With PBEsol on HSE06 geometries, we obtain for a defect pair of hafnium substituting for silicon and copper at an interstitial site in α-quartz SiO2 [P3221, No. 154] (defect charge 0, electron spin 1/2, point symmetry ~C1) (remark: this charge is never the stable one) a total net spin on copper atoms of 0.43 electrons, a total net spin on hafnium atoms of 0.16 electrons, a total net spin on oxygen atoms of 0.39 electrons and a total net spin on silicon atoms of 0.02 electrons.

With optB88-vdW//rev-vdW-DF2, we obtain for the reaction Ir(MeCp)(cod)* → Ir(cyclo[CCH2CH2CHCHCH2CH2CH])(MeCp)* + H* on Ir(211) precovered with 7.7 NH per nm² (1.82 nm² cell, cod: 1,5-cyclooctadiene) (remark: the same calculation in rev-vdW-DF2 missed its lab check on clean surfaces' barriers; any barrier to entering the layer is left out; DFT didn't follow the whole path) an apparent activation energy relative to the gas-phase reactant of 0.10 eV.

Calculations on the reactant-side complex (MoO2Br2 + Si(NH2)3 → MoOBr2 + Si(O)(NH2)3, gas phase) (doublet; second reactant: a molecular model of a K centre, which is a threefold Si with an unpaired electron; surface modeled: silicon nitride) with ωB97X-D3(BJ) yield an entropy minus the summed entropies of the isolated reactants, all at 1 bar and 298 K of -167.8 J/(mol K), an O···H separation in the additional bonding contact between the reactants of 1.68 Å, an O-H Mayer bond order (extra bond between the reactants) of 0.12, a Hirshfeld group charge Q of the atoms originating from the first reactant of -0.66 e and a total spin population on the atoms of the first reactant of 1.00.

With HSE06 on r2SCAN+rVV10 geometries, we obtain for γ-InSe (R3m) with Si on 3.12% of the In sites (5.3×10²⁰ cm⁻³) (bulk layered crystal, periodic array of neutral dopants, site beside 3 Se and 1 In (in its layer's upper half, along z), at the undoped r2SCAN+rVV10 lattice, site symmetry 3m, no spin-orbit coupling) (remark: this method missed its lab check; another form is close in energy, and other methods may prefer it; the sampled k-points may miss some valleys) an upward shift of the absorption onset energy (pristine host, same electron density, uniform neutralising background) of 0.901 eV, a m*_opt (undoped host + jellium, same electron concentration) of 0.328 m₀ and a bare plasma energy of the jellium-doped host at the same electron density of 1.49 eV.

Calculations on S-substituted tetragonal ZrO2 (P42/nmc) with S on 6.25% of the anion sites (fully relaxed Zr32O60S4 supercell) with LDA (remark: not checked against measurements; the tetragonal cell is distorted, and is tetragonal only on average) yield a theoretical band-gap energy (counting any defect levels) of 2.6 eV.

Calculations on an O atom (bonded to 2 In and 1 Ga; 3.87 Å from the defect) (the higher in coupling of 2 such) at interstitial H (charge +1; as a hydroxyl; nearest metals In at 2.5 Å, In at 2.6 Å, In at 2.7 Å, In at 2.7 Å and Ga at 3.2 Å) in a-In-Ga-O (cation ratio In:Ga = 2:1) with r2SCAN (remark: such values missed their lab check; a learned potential made the glass; the sign means little, as η is near 1) yield a ¹⁷O quadrupole coupling C_Q (eQV_zz/h) of 4.39 MHz and an asymmetry parameter of the nuclear quadrupole interaction of 0.91.

With r2SCAN, we obtain for ordered O-for-Ge substitution (1 per 16 Ge sites) in Ge [Fd-3m, No. 227] ((111)[11-2] shear deformation of neutral Imm2-Ge15O, remaining stresses relaxed to zero) (remark: the cell distorts with no load, and only one orientation of that was followed) a Ge–Ge distance for the most elongated Ge–Ge neighbor pair under 17.5% shear strain of 2.696 Å, a Ge–Ge distance for the most elongated Ge–Ge neighbor pair under 21% shear strain of 2.717 Å, a Ge–Ge distance for the most elongated Ge–Ge neighbor pair under 24.5% shear strain of 2.739 Å, a Ge–Ge distance for the most elongated Ge–Ge neighbor pair under 28% shear strain of 2.755 Å and a Ge–Ge distance for the most elongated Ge–Ge neighbor pair under 31.5% shear strain of 2.759 Å.

With r2SCAN+rVV10, we obtain for the Co monomer on Cu(100) with a quarter of the first-layer atoms replaced by Zn (remark: the added element's arrangement is assumed) a nearest Cu neighbor distance in the transition-state geometry of the most favorable hop of 2.29 Å, a vertical distance above the clean surface's outermost atom at the saddle of the minimum-barrier hop of 1.81 Å, a QTAIM (Bader) charge at the saddle point of the lowest-barrier hop of 0.11 e and an abs(ms) of the adatom from Hirshfeld partitioning, saddle point of the lowest-barrier hop of 2.17 μ_B.

Calculations on a Ga atom (bonded to 4 O; 2.79 Å from the defect) at interstitial H (charge -1; as H on metal; nearest metals Ga at 1.6 Å, Ga at 2.3 Å, Ga at 2.8 Å, Ga at 2.9 Å and Zn at 3.0 Å) in a-Ga-Zn-O (cation ratio Ga:Zn = 5:1) with HSE06 on r2SCAN geometries (remark: such values missed their lab check; a learned potential made the glass; usually not the lowest form at this charge) yield a ⁷¹Ga quadrupole coupling constant (C_Q) of 12.8 MHz.

Calculations on an F atom (in F3Si; bonded to Si; one of 2 alike) of reacted SiF4 (split into F3Si (on Hf and O) and F (on Hf)) on bare, unpassivated (001) surface of the monoclinic polymorph of HfO2 (coverage 0.95 × 10¹⁴ cm⁻²) with PBEsol ΔSCF on r2SCAN+rVV10 geometries (remark: not checked against measurements; the surface is metastable, as it has a lower form; other products may be lower) yield a ΔBE(F 1s) vs. F bonded to Si in SiF4(g) of -1.43 eV.

With ωB97X-D3(BJ), we obtain for the transition state of the gas-phase ligand exchange Al(CH3)2Cl + SiF4 → Al(CH3)ClF + SiF3CH3 (singlet path) a bond-breaking Al···C distance of 2.02 Å, a Mayer bond order of the breaking Al–C bond of 0.74, a bond-breaking Si···F distance of 1.70 Å, a Mayer bond order of the breaking Si–F bond of 0.76, a forming Al–F bond length of 1.88 Å and a Mayer bond order of the forming Al-F bond of 0.47.

Calculations on an O atom (bonded to 2 In and 1 Zn; 2.81 Å from the defect) at an O vacancy holding two H (charge 0; as two H on metals; the missing O was bonded to 1 Ga and 2 Zn; nearest metals Ga at 1.9 Å, Zn at 1.9 Å, Zn at 2.1 Å, Zn at 3.1 Å and Ga at 3.3 Å) in amorphous multicomponent oxide with In, Ga and Zn cations in a mole ratio of 1:1:2 with r2SCAN (remark: such values missed their lab check; a learned potential made the glass) yield a ¹⁷O quadrupole coupling C_Q (eQV_zz/h) of 5.22 MHz and an asymmetry parameter of the nuclear quadrupole interaction of 0.64.

With r2SCAN, we obtain for an O atom (bonded to 1 In and 3 Zn; 2.73 Å from the defect) at an O vacancy (charge 0; the missing O was bonded to 1 In and 3 Zn; nearest metals Zn at 1.6 Å, In at 1.6 Å, Zn at 2.2 Å, Zn at 2.8 Å and In at 3.3 Å) in amorphous In-Zn oxide (In:Zn = 1:2) (remark: not checked against measurements; a learned potential made the glass; it may ionize in a larger cell; with the core hole its sign may differ) an initial-state chemical shift of the O 1s binding energy from its mean in the defect-free film of 0.24 eV and an O 1s BE shift (initial state only, same atom, defective minus pristine) of 0.29 eV.

With rev-vdW-DF2, we obtain for the reaction Ni(CH2CHCH2)(Cp)* → Ni(CH2CHCH2)* + (Cp)* on Ni/Si-terminated NiSi(111) precovered with 2.6 H per nm² (surface cell area 1.16 nm²) (remark: this method missed its lab check on clean surfaces' barriers; the layer rearranges into a higher form than its reference, and a lower one may exist; the barrier may be too high, as the path starts above the reactants' lowest state; DFT didn't follow the whole path) an intrinsic activation energy of the surface step, from the adsorbed reactant of 0.58 eV.

Calculations on NO on the (0001) face of ruthenium precovered by N,N′-dimethylacetamidinate at 3.1 per nm² (1.59 nm² cell, Me-amd: N,N'-dimethylacetamidinate) with r2SCAN+rVV10//rev-vdW-DF2 (remark: the same calculation in rev-vdW-DF2 missed its lab check on clean surfaces; the layer rearranges into a higher form than its reference, and a lower one may exist; the clean surface's cell may differ in width) yield a change in adsorption energy relative to the clean surface (positive = weaker binding) of -0.34 eV.

With PBEsol, we obtain for the band of the Ga-O stretch of OH bonded to Ga (one mode per cell) at the reacting site after the step O-SiH2(NHtBu)* + H2O → O-SiH2(OH)* + tBuNH2 (earlier: SiH2(NHtBu)2 binds at O-H and loses NHtBu as tBuNH2) on amorphous InGaZnO4 slab bearing 6.9 OH per square nanometer of surface (cell area 1.2 nm²) (remark: one small patch, and a learned potential made the glass; the product may have lower forms) an avg. bond length (stretching bonds) of 1.827 Å.